Calculated properties

1. HF + GeCl3(OGeH3) → GeFCl3 + GeH3(OH) (in water), undissociated species, c = 1 mol/L, pure H2O as implicit solvent only: ωB97M-V/C-PCM//B3LYP-D4 (remark: checked against only a few measurements) Gibbs energy of reaction at 25 °C -0.8 kJ/mol
2. gaseous Ni(O2CH)2⁺, cation of: bis(formato)nickel: ωB97M-V//ωB97X-D3(BJ) ground-state spin multiplicity 2